## molybdenum mononitride (space group I4/mmm)
DFT (PBE) results
remark: doubtful: it includes the strain energy of another functional's geometry
energy relative to the P63mc structure: 258.0 meV/atom

## silicon carbide (space group P3m1)
non-SCC DFTB (tight binding) results
energy relative to the P63mc structure: 1.12 meV/atom

## zinc sulphide (space group P6$_{3}$/mmc)
DFT (PBE) results
energy relative to the P63mc structure: 239.7 meV/atom

## tin disulfide (space group I$\bar{4}$2d)
r2SCAN+D3(BJ) results
energy relative to the P63mc structure: 100.3 meV/atom

## zinc-blende HfC (space group F-43m)
DFT (PBE) results
energy relative to the P63mc structure: 89.87 meV/atom

## hexagonal gallium telluride
PBEsol+D3(BJ) results
remark: doubtful: it includes the strain energy of another functional's geometry
energy relative to the P63mc structure: -0.98 meV/atom

## zinc-blende gallium nitride (space group F$\bar{4}$3m)
DFT (LDA) results
remark: doubtful: it includes the strain energy of another functional's geometry
energy relative to the P63mc structure: -276.1 meV/atom

## GaSe (space group Fm-3m)
DFT (r2SCAN) results
remark: doubtful: it includes the strain energy of another functional's geometry
energy relative to the P63mc structure: 271.5 meV/atom